First-principles data

Calculations on P3121 IrGe4(0001) on P212121 BaSiO3(001) with r2SCAN+rVV10 with HSE06 band edges (remark: this method failed a lab check: a barrier's change between two metals on one substrate) yield an n-type SBH of 2.21 eV and a p-type SBH of 4.25 eV.

Calculations on Fm-3m Ac(100) on P-3m1 MgBe2N2(10-11) with r2SCAN+rVV10 with HSE06 band edges (remark: this method failed a lab check: a barrier's change between two metals on one substrate) yield an n-type SBH of 2.73 eV and a p-type SBH of 2.69 eV.

With r2SCAN with HSE06 band edges, we obtain for InAs(110) covered by Tm (remark: this method failed a lab check: a barrier's change between two contacts on one III–V crystal; this method failed a lab check: a barrier's change between two nitrides or other such compounds on Si or Ge; 4f levels left out) an n-type SBH of -0.462 eV and a p-type SBH of 0.711 eV.

Calculations on a ZrN(100) contact to Te2SO7(010) with r2SCAN+rVV10 with HSE06 band edges (remark: this method failed a lab check: a barrier's change between two metals on one substrate) yield an n-type SBH of 1.85 eV and a p-type SBH of 2.97 eV.

With r2SCAN with HSE06 band edges, we obtain for TiSi on Ge(001) an n-type SBH of 0.501 eV and a p-type SBH of 0.151 eV.

With r2SCAN+rVV10 with HSE06 band edges, we obtain for a MoC(11-20) contact to MgPSe3(0001) (remark: this method failed a lab check: a barrier's change between two metals on one substrate) an n-type SBH of 1.57 eV and a p-type SBH of 1.43 eV.

Calculations on monolayer MoSSe (S side down)/Pt3Sn(111) with r2SCAN+rVV10 with HSE06 band edges (remark: this method failed a lab check: a barrier's change between two contacts, against spectra) yield an n-type SBH of 0.692 eV and a p-type SBH of 1.25 eV.

With r2SCAN+rVV10 with HSE06 band edges, we obtain for a Ta2C(0001) contact to Cu2ZnGeS4(001) (remark: this method failed a lab check: a barrier's change between two metals on one substrate) an n-type SBH of 0.982 eV and a p-type SBH of 0.679 eV.

Calculations on a HfSiS(001) contact to Cs2TeCl6(100), coincidence cell 3 with r2SCAN+rVV10 with HSE06 band edges (remark: this method failed a lab check: a barrier's change between two metals on one substrate) yield an n-type SBH of 0.862 eV and a p-type SBH of 2.33 eV.

With r2SCAN+rVV10 with HSE06 band edges, we obtain for a Ru(10-10) contact to cubic SrZrO3(100) (remark: this method failed a lab check: a barrier's change between two metals on one substrate) an n-type SBH of 2.14 eV and a p-type SBH of 2.71 eV.

With r2SCAN with HSE06 band edges, we obtain for SiGe(001) covered by Dy (remark: 4f levels left out) an n-type SBH of 0.299 eV and a p-type SBH of 0.736 eV.

With r2SCAN+rVV10 with HSE06 band edges, we obtain for a TiC(100) contact to CaMg2As2(0001), coincidence cell 2 (remark: this method failed a lab check: a barrier's change between two metals on one substrate) an n-type SBH of 1.05 eV and a p-type SBH of 0.792 eV.

With r2SCAN+rVV10 with HSE06 band edges, we obtain for a TaP(001) contact to Sr2Sn(100) (remark: this method failed a lab check: a barrier's change between two metals on one substrate) an n-type SBH of -0.0885 eV and a p-type SBH of 0.616 eV.

Calculations on a MoP(10-11) contact to tetragonal PbTiO3(100) with r2SCAN+rVV10 with HSE06 band edges (remark: this method failed a lab check: a barrier's change between two metals on one substrate) yield an n-type SBH of 0.667 eV and a p-type SBH of 2.19 eV.

Calculations on an YP(100) contact to BAs(110) with r2SCAN+rVV10 with HSE06 band edges (remark: this method failed a lab check: a barrier's change between two metals on one substrate) yield an n-type SBH of 1.21 eV and a p-type SBH of 0.545 eV.

Calculations on P63/mcm Sc5Si3(10-10) on Ia-3 Sc2O3(110) with r2SCAN+rVV10 with HSE06 band edges (remark: this method failed a lab check: a barrier's change between two metals on one substrate) yield an n-type SBH of 1.04 eV and a p-type SBH of 4.64 eV.

Calculations on a TmAu(111) contact to rhombohedral Al2O3(0001) with r2SCAN+rVV10 with HSE06 band edges (remark: this method failed a lab check: a barrier's change between two metals on one substrate; 4f levels left out) yield an n-type SBH of 2.88 eV and a p-type SBH of 5.32 eV.

Calculations on a WTe2(001) contact to LaSb5O12(10-11) with r2SCAN+rVV10 with HSE06 band edges (remark: this method failed a lab check: a barrier's change between two metals on one substrate) yield an n-type SBH of 3.12 eV and a p-type SBH of 1.59 eV.

Calculations on monolayer WSi2N4/Ta(110) with r2SCAN+rVV10 with HSE06 band edges (remark: this method failed a lab check: a barrier's change between two contacts, against spectra) yield an n-type SBH of 1.26 eV and a p-type SBH of 1.44 eV.

With r2SCAN+rVV10 with HSE06 band edges, we obtain for P63/mmc Zr(0001) on R-3c Ga2O3(0001) (remark: this method failed a lab check: a barrier's change between two metals on one substrate) an n-type SBH of 0.383 eV and a p-type SBH of 4.25 eV.

Calculations on monolayer GaS on ZrSiSe with r2SCAN+rVV10 with HSE06 band edges (remark: this method failed a lab check: a barrier's change between two contacts, against spectra) yield an n-type SBH of 1.34 eV and a p-type SBH of 1.93 eV.

Calculations on a Pt2Si(112) contact to CdZnTe2(100) [zincblende (110)] with r2SCAN+rVV10 with HSE06 band edges (remark: this method failed a lab check: a barrier's change between two metals on one substrate) yield an n-type SBH of 0.823 eV and a p-type SBH of 0.706 eV.

With r2SCAN with HSE06 band edges, we obtain for Sr on Ge(110) an n-type SBH of 0.699 eV and a p-type SBH of -0.0467 eV.

Calculations on a ZrSi2(010) contact to monoclinic Al2O3(100) with r2SCAN+rVV10 with HSE06 band edges (remark: this method failed a lab check: a barrier's change between two metals on one substrate) yield an n-type SBH of 1.65 eV and a p-type SBH of 4.99 eV.